Crystal & Case & Functional & Remark & Result & experiment \\
\hline
Sb in place of Si at the interface of ZrSi2(010) on Si(001) & 1.69×10¹⁴ per cm² & HSE06 & an idealized interface; the same calculation in r2SCAN failed its lab check & electron barrier height 0.34 eV; valence-band Schottky barrier 0.81 eV & - \\
Ni(111)–HfSiO$_{4}$(101) (zircon type) interface & - & r2SCAN+rVV10 with HSE06 band edges & - & Schottky barrier height for electrons 3.73 eV & - \\
Ti(0001)–Li$_{2}$O(110) (antifluorite type) interface & - & r2SCAN+rVV10 with HSE06 band edges & - & Schottky barrier height for electrons 2.23 eV & - \\
SiGe(001)/W$_{2}$B interface & - & r2SCAN with HSE06 band edges & this method failed its lab check & Schottky barrier height for electrons 0.61 eV; Schottky barrier height for holes 0.42 eV & - \\
GaN(10$\bar{1}$0)/ScRh$_{3}$ interface & - & r2SCAN with HSE06 band edges & this method failed its lab check & Schottky barrier height for electrons 1.01 eV; Schottky barrier height for holes 2.14 eV & - \\
Si(111)/Zr$_{2}$Si interface, with Te segregated at the interface & - & r2SCAN with HSE06 band edges & this method failed its lab check & Schottky barrier height for electrons 0.18 eV; Schottky barrier height for holes 0.94 eV & - \\
InGaAs$_{2}$(001)/Au$_{5}$Sn interface & - & r2SCAN with HSE06 band edges & this method failed its lab check & Schottky barrier height for electrons 0.09 eV; Schottky barrier height for holes 0.43 eV & - \\
Au(001)–SiO$_{2}$(0001) (quartz structure) interface & - & r2SCAN+rVV10 with HSE06 band edges & - & Schottky barrier height for electrons 2.87 eV & Au on SiO2 (amorphous): Schottky barrier for electrons = 4.1 eV (typical value) \\